Simulation summary

| Compound | Symmetry | Case | Functional | Remark | Reciprocal of the direction-averaged inverse hole effective mass [mₑ] |
|---|---|---|---|---|---|
| barium hafnium zirconium oxide (Ba$_{3}$HfZr$_{2}$O$_{9}$) | Cmmm, No. 65 | under biaxial strain of +1.5% in the (001) plane | DFT-PBE | doubtful | 1.183 |